DFT results

crystal	space group	functional	result
MgSnSb2	No. 115	HSE	theoretical smallest direct gap 0.30 eV; theoretical Eg (with SOC) 0.08 eV
MnCr2VTe6	No. 148	SCAN	average volume per atom 25.6 Å³ per atom
Pt2O3	P2/m	r²SCAN	D_calc 12.59 g/cm^3; ΔE vs. competing phases 105 meV per atom; cohesion energy 4.46 eV per atom; density of states at the Fermi level 0.08 per eV per atom
InTiO3	P-1	r²SCAN+U	average volume per atom 11.8 Å³ per atom
FeIn2Si	No. 129	r²SCAN	magnetic moment 0.00 Bohr magnetons per atom
ScMg2Si2	No. 14	r²SCAN	formation enthalpy -0.39 eV per atom
Li2Al3AsS4	No. 119	r²SCAN	magnetic moment 0.00 Bohr magnetons per atom
Sr2FeRuO6	No. 12	r²SCAN	average volume per atom 12.0 Å³ per atom